Calculations on Hf4Au4InGa3 (P-43m) (at p = 3 GPa) with r²SCAN+D3(BJ) yield an average volume per atom of 19.9 Å^3/atom.
With DD-RSH-CAM, we obtain for ZnInGaS4 (I-4) (lattice fixed to that of ZnInGaSe4) a calculated minimum vertical band gap of 2.892 eV.
With GGA-PBEsol, we obtain for LaCu2BiO2S2 (P4mm) (lattice fixed to that of LaCu2BiO2Se2) (remark: without LO-TO splitting) a highest Γ-point phonon frequency of 422 cm-1.
Calculations on SeICl (P1) with GW (G0W0@HSE06) yield a calculated band gap of 2.65 eV.